DFT results

LaTe3 (Cmcm), sheet, 1 layer by PBE+D3 (remark: doubtful) => DOS near E$_{F}$ (about ±0.2 eV) 0.269 states/eV per atom
(0 1 0)-oriented Pd$_{4}$Co$_{2}$Si$_{3}$ surface (Amm2), 15.5 Å film by PBEsol => DOS near E$_{F}$ (about ±0.2 eV) 0.642 states/eV per atom, spin polarization around the Fermi energy -31.25 %, largest local spin magnetic moment μ$_{spin}$ 0.747 μB
NbVC (P2$_{1}$/m) by optB88-vdW => DOS near E$_{F}$ (about ±0.2 eV) 0.577 states/eV per atom
LaY (P$\bar{6}$m2) by LDA => DOS near E$_{F}$ (about ±0.2 eV) 1.651 states/eV per atom
(11$\bar{2}$0)-oriented CoCu surface (P$\bar{6}$m2), 6.1 Å film by PBE => DOS near E$_{F}$ (about ±0.2 eV) 1.033 states/eV per atom, spin polarization around the Fermi energy -71.43 %, largest local spin magnetic moment μ$_{spin}$ 1.820 μB
PTaC2 (P3m1) by PBE+D3(BJ) => DOS near E$_{F}$ (about ±0.2 eV) 0.260 states/eV per atom
(1 0 0)-oriented NiAgIn$_{4}$ surface (I422), 6.8 Å film by PBE => DOS near E$_{F}$ (about ±0.2 eV) 0.484 states/eV per atom
PdAu (R-3m), (10-10) surface, 4.9 Å film by PBEsol (remark: doubtful) => DOS near E$_{F}$ (about ±0.2 eV) 1.009 states/eV per atom
(11$\bar{2}$0)-oriented NiFe surface (P$\bar{6}$m2), 7.4 Å film by PBEsol => DOS near E$_{F}$ (about ±0.2 eV) 1.038 states/eV per atom, spin polarization around the Fermi energy -73.59 %, largest local spin magnetic moment μ$_{spin}$ 2.916 μB
tantalum disilicide, (0001) slab, about 9 Å thick, with As for the outermost Si by LDA => DOS near E$_{F}$ (about ±0.2 eV) 0.331 states/eV per atom
α-SnO (P4/nmm) by r2SCAN+rVV10 => DOS near E$_{F}$ (about ±0.2 eV) 0.034 states/eV per atom
(0 1 0)-oriented ordered Ta$_{0.25}$Nb$_{0.75}$Ru surface (Cmmm), 11.9 Å film by PBEsol => DOS near E$_{F}$ (about ±0.2 eV) 0.872 states/eV per atom
SrHfTe$_{6}$ (Amm2), ultrathin sheet, 1 layer by PBE+D3(BJ) => DOS near E$_{F}$ (about ±0.2 eV) 0.374 states/eV per atom
Hf$_{4}$C$_{3}$N (R$\bar{3}$m) by r2SCAN => DOS near E$_{F}$ (about ±0.2 eV) 0.141 states/eV per atom
Ni$_{2}$Cu$_{3}$ (I4/mmm) by r2SCAN (remark: doubtful) => DOS near E$_{F}$ (about ±0.2 eV) 0.712 states/eV per atom
(0001)-oriented Pt$_{2}$Al$_{3}$ surface (P$\bar{3}$m1), 5.2 Å film by PBE => DOS near E$_{F}$ (about ±0.2 eV) 0.318 states/eV per atom